First-principles data

* aqueous species Fe(C₂H₈NO)₂(OH)₂(H₂O)₂³⁺, octahedral, sextet, ligand bound by 2 alcohol OH, protonated at amine N ×2 and coordinated alcohol O ×2; ligand, in any protonation state: ethanolamine: B3LYP-D4/C-PCM with 12 explicit outer waters mean bond length from Fe to the ligand's alcohol OH 2.117 Å, average Fe–O distance to the hydroxo ligands 1.921 Å, mean Fe–O(water) bond distance 2.136 Å, count of donated hydrogen bonds to outer-sphere water 11, H-bond count with outer waters (solute as acceptor) 3